Simulation summary

compound  system  functional  remark  ⁹¹Zr quadrupole coupling constant C$_{Q}$ [MHz]  Voronoi spin population of the atom [electrons]
m-O$_{2}$Zr  Ca–Cl complex ($\mathrm{Ca_{Zr}}$–$\mathrm{Cl_{O}}$), charge 0, spin 1/2, on the O site with 3 Zr at a mean 2.09 Å, about C1 symmetry, nucleus: Zr with 7 O at 2.07 to 2.29 Å and 1 Cl at 2.87 Å, 2.13 Å from the atom with the most spin  PBEsol on HSE06 geometries  this charge is never the stable one  -24.3  -0.009